First-principles data

DFT-r2SCAN gives Ca2YO3 (space group Immm) (remark: the crystal is unstable) a −ΔE for reaction with Mg(s) of 1.94 eV per Mg atom.

DFT-r2SCAN predicts that Sc2Hf3N4 (space group P-3m1) has a −ΔE for reaction with Mg(s) of 0.00 eV per Mg atom and a first-step magnesium uptake by weight of starting material of 0.0 %.

r2SCAN+rVV10 gives CdGaON (space group Pca21) (remark: the crystal is unstable) a −ΔE for reaction with Mg(s) of 4.42 eV per Mg atom.

DFT-r2SCAN predicts that La3MgN (space group Pm-3m) has a −ΔE for reaction with Mg(s) of 0.15 eV per Mg atom and a first-step magnesium uptake by weight of starting material of 26.7 %.

DFT-r2SCAN gives Ti2Se (space group P63/mmc) (remark: the crystal is unstable) a −ΔE for reaction with Mg(s) of 1.47 eV per Mg atom.

DFT-r2SCAN predicts that Er6Al2Ge7 (space group C2/m) (remark: the crystal is unstable) has a −ΔE for reaction with Mg(s) of 0.52 eV per Mg atom.

DFT-r2SCAN predicts that Y3CrC3 (space group Cmcm) has a −ΔE for reaction with Mg(s) of 0.02 eV per Mg atom and a first-step magnesium uptake by weight of starting material of 18.2 %.

DFT-r2SCAN gives rock-salt vanadium carbide (space group Fm-3m) a −ΔE for reaction with Mg(s) of 0.00 eV per Mg atom and a first-step magnesium uptake by weight of starting material of 0.0 %.

DFT-r2SCAN predicts that Zr2N (space group P42/mnm) has a −ΔE for reaction with Mg(s) of 0.00 eV per Mg atom and a first-step magnesium uptake by weight of starting material of 0.0 %.

DFT-r2SCAN gives Hf4N3 (space group R3m) a −ΔE for reaction with Mg(s) of 0.00 eV per Mg atom and a first-step magnesium uptake by weight of starting material of 0.0 %.

DFT-r2SCAN gives Pr2BiO2 (space group I4/mmm) a −ΔE for reaction with Mg(s) of 0.77 eV per Mg atom and a first-step magnesium uptake by weight of starting material of 2.3 %.

DFT-r2SCAN predicts that rock-salt lanthanum monotelluride (space group Fm-3m) has a −ΔE for reaction with Mg(s) of 0.00 eV per Mg atom and a first-step magnesium uptake by weight of starting material of 0.0 %.

r2SCAN+rVV10 gives Ga3AlP4 (space group I-42m) a −ΔE for reaction with Mg(s) of 0.67 eV per Mg atom and a first-step magnesium uptake by weight of starting material of 30.4 %.

DFT-r2SCAN predicts that B1 calcium oxide has a −ΔE for reaction with Mg(s) of 0.00 eV per Mg atom and a first-step magnesium uptake by weight of starting material of 0.0 %.

DFT-r2SCAN predicts that Zr3TiN (space group P21/m) (remark: the crystal is unstable) has a −ΔE for reaction with Mg(s) of 0.48 eV per Mg atom.